Simulation summary

Formula; Symmetry; Functional; Result
Y2SiI2; P-3m1; r2SCAN+rVV10; "mean atoms-in-molecules (AIM) charge on Y 1.78 e; mean atoms-in-molecules (AIM) charge on Si -2.13 e; mean atoms-in-molecules (AIM) charge on I -0.71 e"
C10H4Cl6N2; C2/c; r2SCAN+rVV10; "mean atoms-in-molecules (AIM) charge on C 0.31 e; mean atoms-in-molecules (AIM) charge on H 0.12 e; mean atoms-in-molecules (AIM) charge on N -1.27 e; mean atoms-in-molecules (AIM) charge on Cl -0.17 e"
Ba-Ca-Zn-In compound BaCaZnIn; F-43m; r2SCAN; "unscreened plasma frequency 4.41 eV; Fermi-surface rms average of v_F 5.56 ×10⁵ m/s; ρ·λ 15.2 ×10⁻¹⁶ Ω m²"
lithium strontium vanadium chloride (Li2SrVCl6); R3; r2SCAN+U; mean atomic volume 22.8 A^3/atom
C16H14CdN6; P21/c; r2SCAN+rVV10; "number of 4d electrons per cadmium atom in filled states 10; centroid of the occupied Cd 4d PDOS (E_VBM = 0) -6.20 eV; number of 2p electrons per carbon atom in filled states 2.7; centroid of the occupied C 2p PDOS (E_VBM = 0) -5.14 eV; number of 2p electrons per nitrogen atom in filled states 3.7; centroid of the occupied N 2p PDOS (E_VBM = 0) -3.90 eV"
strontium calcium titanium nitride (SrCaTi2N4); P4mm; r2SCAN; "elastic tensor component C11 187 GPa; elastic tensor component C12 172 GPa; elastic tensor component C13 79.4 GPa; elastic tensor component C33 210 GPa; elastic tensor component C44 53.1 GPa; elastic tensor component C66 131 GPa"
La-Ni-Zn compound LaNiZn3; Cmcm; r2SCAN; "absolute value of the nuclear quadrupole coupling constant of nickel 16.0 MHz; max. NQR freq. (Ni) 8.09 MHz"
molybdenum aluminum silicide (Mo3Al2Si4); C2; r2SCAN; "unscreened plasma frequency 2.64 eV; Fermi-surface rms average of v_F 2.66 ×10⁵ m/s; ρ·λ 22.3 ×10⁻¹⁶ Ω m²; minimum plasma frequency 1.95 eV; maximum plasma frequency 3.51 eV; resistivity–mean free path product along the best axis 14.4 ×10⁻¹⁶ Ω m²"